Simulation summary

Crystal & Space group & Functional & Remark & Calculated absorption threshold measured from the band-gap energy [eV] & Optical absorption edge at 10 μm⁻¹ (direct transitions only) [eV] & Direct absorption coefficient at 589 nm [per μm] & Ideal PCE at 0.5 μm absorber thickness (direct transitions only) [%] \\
\hline
AgTbBaTe₃ & No. 63 & r2SCAN+rVV10 shifted to the HSE06 gap & 4f levels left out & 0.42 & 2.92 & 1.6 & 17.6 \\